## NbS2, sheet
r2SCAN results
work function: 6.2 eV